| Formula | Space group | Case | Method | Result |
|---|---|---|---|---|
| Ti3Ir2O10 | No. 65 | - | r2SCAN meta-GGA | volume per atom 10.5 Å³ per atom |
| TbGeSe3 | P21/c | (101) surface | r²SCAN+D4 | surface formation energy 0.48 J m⁻² |
| Mg13Cu15Be5 | No. 8 | - | r2SCAN meta-GGA | ρ 4.73 g cm⁻³; signed distance to the hull of all other phases (positive above) 19 meV/atom; atomisation energy per atom 3.12 eV atom⁻¹; electronic DOS g(EF) 0.30 per eV per atom |
| SrCaNi2B2N2 | No. 51 | - | r²SCAN+rVV10 | E_surf for the lowest-energy termination of the most easily formed face 0.76 J m⁻²; work function ϕ of the energetically favoured termination of the easiest-to-form crystal face 1.68 eV |
| Ba24YTh6PaS56 | No. 38 | - | r²SCAN+rVV10 | volume per atom 28.0 Å³ per atom |
| NaGd2O2 | No. 139 | - | r²SCAN+rVV10 | formation energy from the elements -2.40 eV atom⁻¹ |
| TiV2ZnC2 | No. 187 | - | r2SCAN meta-GGA | formation energy from the elements -0.59 eV atom⁻¹ |
| GeNb2Te4 | No. 14 | - | HSE06 hybrid DFT | computed Eg^dir 0.49 eV; computed E_gap with SO coupling 0.22 eV |